First-principles data

r2SCAN-D4//ωB97X-D3(BJ) predicts that gaseous NiHBr (name: bromohydridonickel) (remark: the singlet is spin-contaminated, so the true gap may differ much) has an electronic energy difference (singlet minus triplet) of 0.44 eV.

ωB97M-V//ωB97X-D3(BJ) gives gaseous ZrCpMe (name: (cyclopentadienyl)(methyl)zirconium) (remark: the singlet is spin-contaminated, so the true gap is probably about twice this) an electronic energy difference (singlet minus triplet) of 0.10 eV.